Calculated properties

compound & case & method & remark & Bader charge of F (ground state) [e] & Bader charge of F (with the core hole, counting its charge) [e] & adsorbate's gain of Bader electrons with the core hole (which overstates the charge transfer) \\
\hline
bare monoclinic HfO2(001) & F atom (bonded to Mo, and to Hf of the surface; one of 2 alike) of intact adsorbed MoF6, coverage 0.95 per nm² & r²SCAN on r²SCAN+rVV10 geometries & the surface is metastable, as it has a lower form; partly dissociated, with a bond stretched by over 18%; at best metastable, as a reacted form is lower; a bond of the surface opens & -0.67 & 0.00 & 0.22 \\